Formula; Space group; Functional; Result
BiCaCl6Fr; P312; r2SCAN shifted to the HSE06 gap + SOC; "refractive index at long wavelengths 1.76; electronic permittivity 3.09; refractive index at 589 nm 1.81; birefringence at long wavelengths 0.010; birefringence at 589 nm 0.012; Abbe number 17"
Cs2Mo3O12Pa; R-3m; r2SCAN; "mean field temperature 158 K; Curie Weiss temperature 158 K"
AgBaTe3Y; C2/m; r2SCAN+rVV10; energy of formation -1.43 eV per atom
MgNi4Ti3; R-3m; r2SCAN; "plasma frequency 2.92 eV; rms Fermi velocity 2.51 ×10⁵ m/s; resistivity times mean free path 15.8 ×10⁻¹⁶ Ω m²; lowest plasma frequency 2.31 eV; highest plasma frequency 3.18 eV; resistivity times mean free path along best axis 13.5 ×10⁻¹⁶ Ω m²"